At the r²SCAN + transition-state theory with a kT/h prefactor level, V_O near the Al2O3/Ge(001) interface (0.4 Å into the amorphous Al2O3 from interface 1, the upper (001) face of Ge against Al2O3, total charge 0, reaction: among the atoms of the O vacancy + H2, a step that breaks Ge-H, Ge-H and Al-O and forms Ge-H, Ge-H, Ge-O, O-Al, Al-O and Al-H) (remark: one path at one site in one model; a more direct path may be much lower; not checked against measurements) shows a log10 of the zero-point-corrected forward rate per second (at 125 °C) of -1.1, a log10 of the zero-point-corrected forward rate per second (at 400 °C) of 4.9, a log10 of the zero-point-corrected reverse rate per second (at 125 °C) of 4.3 and a log10 of the zero-point-corrected reverse rate per second (at 400 °C) of 8.1.
At the DFT (r2SCAN) level, an O atom (bonded to 2 In and 2 Zn; 3.41 Å from the defect) at interstitial H (charge -1; as H on metal; nearest metals Zn at 1.6 Å, Zn at 1.8 Å, Zn at 1.8 Å, Zn at 2.5 Å and Zn at 3.3 Å) in amorphous In-Zn oxide (In:Zn = 1:3) (remark: not checked against measurements; a learned potential made the glass; usually not the lowest form at this charge; without the cell's charged background, about 0.2 eV higher per unit of positive charge; with the core hole its sign may differ) shows an initial-state O 1s binding-energy shift (relative to its element's mean in the defect-free film) of -0.16 eV and an initial-state O 1s binding-energy shift (relative to the same atom without the defect) of -0.05 eV.
At the RPBE on PBEsol geometries level, C_i at the 1/2⟨110⟩ 60° dislocation in Rh (Fm-3m) (b = 1/2⟨110⟩, line direction ⟨110⟩, slip plane (111), defect spacing of 8.0 Å along the line) (remark: the same calculation in r2SCAN missed its lab check in other metals) shows a binding energy to the dislocation (positive if they attract) of 0.62 eV.
According to rev-vdW-DF2, AlI2 adsorbed on Al/Rh-terminated RhAl(110) (remark: a pose with a barely broken bond is lower; some starts fell apart, so it may be short-lived) has a net Bader charge on the adsorbate of 0.53 e, a work function change on adsorption (one adsorbate per 1.01 nm²) of -0.01 eV and a highest harmonic wavenumber of the adsorbate of 431 cm-1.